Q: What does r2SCAN molecular dynamics give for the recoil ejection of F from the surface of aminated monoclinic HfO2(001), with 3.8 bridging NH2 and 3.8 bridging OH per nm², then modified (added HF: 5.7 per nm²) (8.616 eV primary knock-on atom F, 2.32 Å deeper than the outermost atom, 1 F–Hf bond to the slab, directed along the normal toward vacuum, 1.06 nm² cell, 0 K, one simulation) (remark: the fragment may still share charge with the slab where its flight was stopped)?
A: The magnetic moment within the F's atomic spheres (at 47.23 fs) is 0.00 μB, the magnetic moment within the F's atomic spheres (at 54.31 fs) is 0.00 μB, the magnetic moment within the F's atomic spheres (at 63.16 fs) is 0.11 μB, the magnetic moment within the F's atomic spheres (at 70.66 fs) is 0.15 μB and the magnetic moment within the F's atomic spheres (at 79.66 fs) is 0.20 μB.